binary-encounter-Bethe (BEB) theory on Hartree-Fock orbitals with an ωB97M-V threshold gives gaseous Ga(SiCl3)Cl2 (name: dichloro(trichlorosilyl)gallium) (remark: not checked against measurements) a peak total electron-impact ionisation cross-section of 19.5 Å² and a peak position of the electron-impact ionization cross section of 72 eV.
binary-encounter-Bethe (BEB) theory on Hartree-Fock orbitals with an ωB97M-V threshold predicts that gaseous SiH2(iBu) (name: dihydrido(isobutyl)silicon) (remark: not checked against measurements) has a peak total electron-impact ionisation cross-section of 14.8 Å² and a peak position of the electron-impact ionization cross section of 70 eV.
binary-encounter-Bethe (BEB) theory on Hartree-Fock orbitals with an ωB97M-V threshold gives gaseous Y(SiH3)3 (name: tris(silyl)yttrium) (remark: not checked against measurements; Hartree-Fock's electronic state may differ from DFT's) a peak total electron-impact ionisation cross-section of 19.5 Å² and a peak position of the electron-impact ionization cross section of 55 eV.
binary-encounter-Bethe (BEB) theory on Hartree-Fock orbitals with an ωB97M-V threshold gives gaseous AuBr2 (name: gold dibromide) (remark: not checked against measurements; Hartree-Fock's electronic state may differ from DFT's) a peak total electron-impact ionisation cross-section of 12.3 Å² and a peak position of the electron-impact ionization cross section of 69 eV.
binary-encounter-Bethe (BEB) theory on Hartree-Fock orbitals with an ωB97M-V threshold predicts that gaseous Ir(CO) (name: carbonyliridium) (remark: not checked against measurements; Hartree-Fock's electronic state may differ from DFT's) has a peak total electron-impact ionisation cross-section of 8.94 Å² and a peak position of the electron-impact ionization cross section of 78 eV.
binary-encounter-Bethe (BEB) theory on Hartree-Fock orbitals with an ωB97M-V threshold predicts that gaseous PbH4 (name: lead tetrahydride) (remark: not checked against measurements; too low, as an outer core shell is left out) has a peak total electron-impact ionisation cross-section of 6.53 Å² and a peak position of the electron-impact ionization cross section of 52 eV.
binary-encounter-Bethe (BEB) theory on Hartree-Fock orbitals with an ωB97M-V threshold gives gaseous HfF(NMe2) (name: (dimethylamido)fluorohafnium) (remark: not checked against measurements; Hartree-Fock's electronic state may differ from DFT's) a peak total electron-impact ionisation cross-section of 13.2 Å² and a peak position of the electron-impact ionization cross section of 72 eV.
binary-encounter-Bethe (BEB) theory on Hartree-Fock orbitals with an ωB97M-V threshold predicts that gaseous LuBr2 (name: lutetium dibromide) (remark: not checked against measurements; Hartree-Fock's electronic state may differ from DFT's) has a peak total electron-impact ionisation cross-section of 12.2 Å² and a peak position of the electron-impact ionization cross section of 62 eV.
binary-encounter-Bethe (BEB) theory on Hartree-Fock orbitals with an ωB97M-V threshold gives gaseous SnCl4(NMe3) (name: tetrachloro(trimethylamine)tin) (remark: not checked against measurements) a peak total electron-impact ionisation cross-section of 25.2 Å² and a peak position of the electron-impact ionization cross section of 72 eV.
binary-encounter-Bethe (BEB) theory on Hartree-Fock orbitals with an ωB97M-V threshold gives gaseous ZrF4(NH3) (name: amminetetrafluorozirconium) (remark: not checked against measurements; Hartree-Fock's electronic state may differ from DFT's) a peak total electron-impact ionisation cross-section of 9.60 Å² and a peak position of the electron-impact ionization cross section of 114 eV.
binary-encounter-Bethe (BEB) theory on Hartree-Fock orbitals with an ωB97M-V threshold predicts that gaseous SiHMe (name: hydrido(methyl)silicon) (remark: not checked against measurements) has a peak total electron-impact ionisation cross-section of 7.35 Å² and a peak position of the electron-impact ionization cross section of 60 eV.
binary-encounter-Bethe (BEB) theory on Hartree-Fock orbitals with an ωB97M-V threshold predicts that gaseous V(OH) (name: hydroxovanadium) (remark: not checked against measurements; Hartree-Fock's electronic state may differ from DFT's) has a peak total electron-impact ionisation cross-section of 5.91 Å² and a peak position of the electron-impact ionization cross section of 74 eV.
binary-encounter-Bethe (BEB) theory on Hartree-Fock orbitals with an ωB97M-V threshold gives gaseous SiClI2 (name: chlorodiiodosilyl radical) (remark: not checked against measurements) a peak total electron-impact ionisation cross-section of 16.1 Å² and a peak position of the electron-impact ionization cross section of 58 eV.
binary-encounter-Bethe (BEB) theory on Hartree-Fock orbitals with an ωB97M-V threshold predicts that gaseous Ir(Me-amd)(cod) (name: (1,5-cyclooctadiene)(N,N'-dimethylacetamidinato)iridium) (remark: not checked against measurements; Hartree-Fock's electronic state may differ from DFT's) has a peak total electron-impact ionisation cross-section of 40.5 Å² and a peak position of the electron-impact ionization cross section of 74 eV.
binary-encounter-Bethe (BEB) theory on Hartree-Fock orbitals with an ωB97M-V threshold predicts that gaseous TaOCl (name: chlorooxotantalum) (remark: not checked against measurements; Hartree-Fock's electronic state may differ from DFT's; a ground state's spin is unsure; spin-contaminated; lacks the spin-orbit correction) has a peak total electron-impact ionisation cross-section of 9.14 Å² and a peak position of the electron-impact ionization cross section of 72 eV.
binary-encounter-Bethe (BEB) theory on Hartree-Fock orbitals with an ωB97M-V threshold gives gaseous MoF3 (name: molybdenum trifluoride) (remark: not checked against measurements; Hartree-Fock's electronic state may differ from DFT's) a peak total electron-impact ionisation cross-section of 6.75 Å² and a peak position of the electron-impact ionization cross section of 113 eV.
binary-encounter-Bethe (BEB) theory on Hartree-Fock orbitals with an ωB97M-V threshold predicts that gaseous AsEt3 (name: triethylarsine) (remark: not checked against measurements) has a peak total electron-impact ionisation cross-section of 20.7 Å² and a peak position of the electron-impact ionization cross section of 70 eV.
binary-encounter-Bethe (BEB) theory on Hartree-Fock orbitals with an ωB97M-V threshold gives gaseous SnH2F2 (name: difluorodihydridotin) a peak total electron-impact ionisation cross-section of 5.66 Å².
binary-encounter-Bethe (BEB) theory on Hartree-Fock orbitals with an ωB97M-V threshold predicts that gaseous MnCl2 (name: manganese dichloride) (remark: not checked against measurements; its ionization threshold is unsure; Hartree-Fock's electronic state may differ from DFT's) has a peak total electron-impact ionisation cross-section of 9.40 Å² and a peak position of the electron-impact ionization cross section of 72 eV.
binary-encounter-Bethe (BEB) theory on Hartree-Fock orbitals with an ωB97M-V threshold predicts that gaseous NiBr(NH2) (name: amidobromonickel) (remark: not checked against measurements; its ionization threshold is unsure; Hartree-Fock's electronic state may differ from DFT's) has a peak total electron-impact ionisation cross-section of 9.30 Å² and a peak position of the electron-impact ionization cross section of 72 eV.
binary-encounter-Bethe (BEB) theory on Hartree-Fock orbitals with an ωB97M-V threshold gives gaseous Si(CH2tBu)Cl3 (name: trichloro(neopentyl)silane) (remark: not checked against measurements) a peak total electron-impact ionisation cross-section of 24.0 Å² and a peak position of the electron-impact ionization cross section of 74 eV.
binary-encounter-Bethe (BEB) theory on Hartree-Fock orbitals with an ωB97M-V threshold gives gaseous GeH3(NH2) (name: aminogermane) (remark: not checked against measurements) a peak total electron-impact ionisation cross-section of 7.13 Å² and a peak position of the electron-impact ionization cross section of 68 eV.
binary-encounter-Bethe (BEB) theory on Hartree-Fock orbitals with an ωB97M-V threshold predicts that gaseous Nb(vinyl)F4 (name: tetrafluoro(vinyl)niobium) (remark: not checked against measurements; Hartree-Fock's electronic state may differ from DFT's) has a peak total electron-impact ionisation cross-section of 11.1 Å² and a peak position of the electron-impact ionization cross section of 104 eV.
binary-encounter-Bethe (BEB) theory on Hartree-Fock orbitals with an ωB97M-V threshold gives gaseous Nb(SH)3 (name: tris(sulfanyl)niobium) (remark: not checked against measurements; Hartree-Fock's electronic state may differ from DFT's) a peak total electron-impact ionisation cross-section of 16.6 Å² and a peak position of the electron-impact ionization cross section of 62 eV.